Simulation summary

At the DFT (r2SCAN) level, orthorhombic AgS₂Sc (Cmmm, orthorhombic) shows a crystal density of 4.64 g/cm³, an energy of cohesion of 4.53 eV per atom and an electronic density of states at the Fermi level N(EF) of 0.079 per eV per atom.
At the DFT (r2SCAN) level, trigonal Cd₃Mg₃O₂ (P3̄m1, trigonal) shows a crystal density of 6.05 g/cm³, an energy of cohesion of 3.10 eV per atom and an electronic density of states at the Fermi level N(EF) of 0.177 per eV per atom.
According to r2SCAN+rVV10, tetragonal HgINa (P4/nmm, tetragonal) has a crystal density of 6.17 g/cm³, an energy of cohesion of 1.99 eV per atom and an electronic density of states at the Fermi level N(EF) of 0.107 per eV per atom.
At the r2SCAN+rVV10 level, AgSiF5 (I-4) shows a crystal density of 4.30 g/cm³, a formation energy with respect to competing phases of 56 meV atom⁻¹ and an energy of cohesion of 4.53 eV per atom.
At the r2SCAN+rVV10 level, hexagonal BiCdCs (P6₃/mmc, hexagonal) shows a crystal density of 5.96 g/cm³, a formation energy with respect to competing phases of 28 meV atom⁻¹, an energy of cohesion of 1.97 eV per atom and an electronic density of states at the Fermi level N(EF) of 0.02 per eV per atom.
According to DFT (r2SCAN), rhombohedral BaCaO₆Ti₂ (R3, rhombohedral) has a crystal density of 4.99 g/cm³, a formation energy with respect to competing phases of 44 meV atom⁻¹ and an energy of cohesion of 6.44 eV per atom.
At the DFT (r2SCAN) level, Zn2GaSbN4 (I-4) shows a crystal density of 6.31 g/cm³, a formation energy with respect to competing phases of 31 meV atom⁻¹ and an energy of cohesion of 3.60 eV per atom.
At the r2SCAN+rVV10 level, cubic CdCsSb (P2₁3, cubic) shows a crystal density of 5.20 g/cm³ and an energy of cohesion of 2.10 eV per atom.
According to DFT (r2SCAN), rhombohedral AgCuPt₂ (R3̄m, rhombohedral) has a crystal density of 15.73 g/cm³, a formation energy with respect to competing phases of 2 meV atom⁻¹, an energy of cohesion of 4.66 eV per atom and an electronic density of states at the Fermi level N(EF) of 0.38 per eV per atom.
According to DFT (r2SCAN), tetragonal AcNbO₄ (I4₁/a, tetragonal) has a crystal density of 6.94 g/cm³, a formation energy with respect to competing phases of -105 meV atom⁻¹ and an energy of cohesion of 6.98 eV per atom.
According to r2SCAN+rVV10, defect chalcopyrite HgGa2Se4 (I-4) has a crystal density of 6.10 g/cm³, a formation energy with respect to competing phases of -28 meV atom⁻¹ and an energy of cohesion of 3.11 eV per atom. When HgGa2Se4 (I-4) is measured, the density is 6.18 g/cm³ (defect chalcopyrite).
At the DFT (r2SCAN) level, hexagonal B₂Ba₃O₁₂Ti₃ (P6̄2m, hexagonal) shows a crystal density of 4.99 g/cm³, a formation energy with respect to competing phases of 14 meV atom⁻¹ and an energy of cohesion of 6.55 eV per atom.
At the DFT (r2SCAN) level, monoclinic B₂BeO₆Th (C2/c, monoclinic) shows a crystal density of 5.77 g/cm³, a formation energy with respect to competing phases of -29 meV atom⁻¹ and an energy of cohesion of 7.09 eV per atom.
According to r2SCAN+rVV10, monoclinic Br₂C₄Y₃ (C2/m, monoclinic) has a crystal density of 4.63 g/cm³, a formation energy with respect to competing phases of 41 meV atom⁻¹, an energy of cohesion of 6.18 eV per atom and an electronic density of states at the Fermi level N(EF) of 0.22 per eV per atom.
At the DFT (r2SCAN) level, HfTaNb4 (P4/mmm) (no spin) shows a crystal density of 10.84 g/cm³ and an electronic density of states at the Fermi level N(EF) of 1.548 per eV per atom.
According to DFT (r2SCAN), Li4BrCl3 (Pm-3m) has a crystal density of 2.51 g/cm³, a formation energy with respect to competing phases of 14 meV atom⁻¹ and an energy of cohesion of 3.42 eV per atom.
According to DFT (r2SCAN), monoclinic zirconium germanate (P2/c, monoclinic) has a crystal density of 6.08 g/cm³ and an energy of cohesion of 6.23 eV per atom.
At the DFT (r2SCAN) level, rhombohedral Ba₂ClP (R3̄m, rhombohedral) shows a crystal density of 3.98 g/cm³, a formation energy with respect to competing phases of -53 meV atom⁻¹ and an energy of cohesion of 4.16 eV per atom. As measured, Ba2ClP (R-3m) has a density of 4.01 g/cm³ (anti-α-NaFeO2 type).
At the DFT (r2SCAN) level, tetragonal Be₂IrLaRu (I4mm, tetragonal) shows a crystal density of 9.35 g/cm³, an energy of cohesion of 5.32 eV per atom and an electronic density of states at the Fermi level N(EF) of 0.273 per eV per atom.
At the r2SCAN+rVV10 level, cubic Hg₃Tl₄ (I4̄3d, cubic) shows a crystal density of 11.98 g/cm³, a formation energy with respect to competing phases of 22 meV atom⁻¹, an energy of cohesion of 1.66 eV per atom and an electronic density of states at the Fermi level N(EF) of 0.48 per eV per atom.
At the DFT (r2SCAN) level, tetragonal vanadium trialuminide (I4/mmm, tetragonal) shows a crystal density of 3.79 g/cm³, a formation energy with respect to competing phases of 39 meV atom⁻¹, an energy of cohesion of 4.16 eV per atom and an electronic density of states at the Fermi level N(EF) of 0.30 per eV per atom.
At the DFT (r2SCAN) level, tetragonal NiSn₃Sr (I4mm, tetragonal) shows a crystal density of 6.80 g/cm³, a formation energy with respect to competing phases of 7 meV atom⁻¹, an energy of cohesion of 3.69 eV per atom and an electronic density of states at the Fermi level N(EF) of 0.34 per eV per atom.
According to r2SCAN+rVV10, trigonal barium antimonate (P3̄1m, trigonal) has a crystal density of 5.63 g/cm³, a formation energy with respect to competing phases of -132 meV atom⁻¹ and an energy of cohesion of 4.90 eV per atom.
At the vdW-DF-cx level, CsCl-type lithium auride (Pm3̄m, cubic) shows a crystal density of 11.56 g/cm³ and an electronic density of states at the Fermi level N(EF) of 0.24 per eV per atom.
According to r2SCAN+rVV10, orthorhombic AgCaO₂ (Cmme, orthorhombic) has a crystal density of 5.71 g/cm³, a formation energy with respect to competing phases of -6 meV atom⁻¹, an energy of cohesion of 4.55 eV per atom and an electronic density of states at the Fermi level N(EF) of 0.19 per eV per atom.
According to r2SCAN+rVV10, tetragonal GaH₅Sr (P4/nmm, tetragonal) has a crystal density of 3.10 g/cm³, a formation energy with respect to competing phases of 134 meV atom⁻¹ and an energy of cohesion of 2.58 eV per atom.
At the r2SCAN+rVV10 level, tetragonal BaLaSb (I4/mmm, tetragonal) shows a crystal density of 5.81 g/cm³, an energy of cohesion of 4.17 eV per atom and an electronic density of states at the Fermi level N(EF) of 0.929 per eV per atom.
According to DFT (r2SCAN), rhombohedral Na₂NbO₆Ta (R3̄, rhombohedral) has a crystal density of 5.39 g/cm³, a formation energy with respect to competing phases of 15 meV atom⁻¹ and an energy of cohesion of 6.16 eV per atom.
At the DFT (r2SCAN) level, tetragonal ScSn₂Zr₅ (I4/mmm, tetragonal) shows a crystal density of 6.89 g/cm³, a formation energy with respect to competing phases of 45 meV atom⁻¹, an energy of cohesion of 5.28 eV per atom and an electronic density of states at the Fermi level N(EF) of 0.83 per eV per atom.
At the DFT (r2SCAN) level, CaZnGe (P-6m2) shows a crystal density of 4.52 g/cm³, a formation energy with respect to competing phases of 19 meV atom⁻¹, an energy of cohesion of 3.08 eV per atom and an electronic density of states at the Fermi level N(EF) of 0.27 per eV per atom.
At the DFT (r2SCAN) level, orthorhombic arsenic pentachloride (Pmmn, orthorhombic) shows a crystal density of 2.33 g/cm³, a formation energy with respect to competing phases of 17 meV atom⁻¹ and an energy of cohesion of 2.14 eV per atom.
According to r2SCAN+D4, monoclinic BiBrCl₂ (C2/m, monoclinic) has a crystal density of 4.72 g/cm³.